With DFT-r2SCAN, we obtain for ZnAu2Ti (Fm-3m) an E_f of -0.38 eV atom⁻¹.

With DFT-r2SCAN, we obtain for Na4Mn4P3N (Cmcm) an atomic volume of 17.8 Å^3/atom.

Calculations on AgCu3ZrTe4 (P-43m) with DFT-r2SCAN yield an E_f of -0.36 eV atom⁻¹.

With DFT-HSE06, we obtain for KAg3BaS3 (P-6c2) a computed minimum direct band gap of 2.78 eV.

Calculations on AuHoBa2O6 (Fm-3m) with DFT-PBE yield a density of 8.11 g/cc and a signed distance to the hull of all other phases (positive above) of 11 meV/atom.

With DFT-r2SCAN, we obtain for YTlSe2 (R-3m) an ε_elec from r2SCAN of 7.22.

With DFT-r2SCAN, we obtain for RaAl2Se4 (I422) an ε_elec from r2SCAN of 4.68.

Calculations on VZnTlO4 (P6_3) with DFT-r2SCAN yield an E_f of -2.00 eV atom⁻¹.